- CuAcSeO6 (P312, trigonal): PBEsol (remark: doubtful) harmonic mean of the directional hole effective masses 4.900 mₑ
- MgCu4Tl (F-43m): PBEsol lowest zone-center optical phonon frequency (negative if imaginary) 90.81 cm-1
- Ru4Sc2BCSi2 (Amm2, orthorhombic), lattice fixed to that of Sc2Co4BCSi2: HSE06 lowest zone-center optical phonon frequency (negative if imaginary) 106.3 cm-1
- CuCdCa (P4/nmm, tetragonal): MACE-MPA-0 (machine-learned potential) formation energy from the elements -0.15 eV/atom
- Ni2PdCu (P2/m, monoclinic): PBEsol volume per atom 11.8 Å3/atom
- Sn3Ge5 (P-4m2), +1.5% biaxial strain in the (110) plane, other dimensions held: PBEsol (remark: without LO-TO splitting) maximum zone-center phonon frequency (no LO-TO splitting) 241 cm-1
- PtBr3I (C2/m, monoclinic): rVV10 formation energy from the elements -0.57 eV/atom
- Zn2Ge (Fm-3m, cubic): PET-MAD-S 1.6 (machine-learned potential) lowest zone-center optical phonon frequency (negative if imaginary) 135.3 cm-1
- LiNO3 (R-3c, rhombohedral): vdW-DF2 lowest zone-center optical phonon frequency (negative if imaginary) 142.7 cm-1
- InGaS2 (P21/m): MACE-MPA-0 (machine-learned potential) arithmetic mean of the Voigt and Reuss shear moduli 4.91 GPa, isotropic Young's modulus in the Voigt–Reuss–Hill (VRH) scheme 12.72 GPa, Poisson's ratio (Voigt–Reuss–Hill average) 0.294, polycrystalline longitudinal sound velocity 2.240 km/s, isotropic aggregate VS 1.210 km/s, Debye temperature from elastic constants 128.3 K
- Ga3PtSc2 (P3m1, trigonal): HSE06 lowest zone-center optical phonon frequency (negative if imaginary) 98.76 cm-1
- AuIr2Mg6 (P-3m1, trigonal): PBEsol bulk resistivity at room temperature 19.1 μΩ-cm